Simulation summary

## Sc3In5BAl3N12 (space group P31m)
r2SCAN meta-GGA results
electron effective mass: 0.20 m₀

## CoSbO4 (space group Imma), (110) surface, 8.4 Å film
PBE+rVV10L results
ionization potential: 5.76 eV

## TiCo5In2N2 (space group I4/mmm)
HSE06 hybrid DFT results
calculated band gap: 0.00 eV

## (001)-oriented orthorhombic ordered Zr0.2Ti0.8N surface (space group Immm, orthorhombic), 7.6 Å film
DFT (PBE) results
specific surface energy: 2.61 J/m²